Simulation summary

Q: What does r²SCAN give for BaMn3P3 in Pmm2?
A: The density is 4.43 g/cm³, the energy above competing phases is 176 meV/atom, the cohesive energy is 3.86 eV/atom and the states at Fermi level is 0.26 per eV per atom.

Q: What does r2SCAN+rVV10 give for KCu3Te3 in Fmmm?
A: The volume is 26.3 Å³ per atom.

Q: What does HSE06 give for Li2CaGeO4 in I-42m?
A: The theoretical band gap is 6.21 eV.

Task: estimate the r²SCAN result for DyMn6Al6 in Imm2.
Answer: formation energy -0.32 eV per atom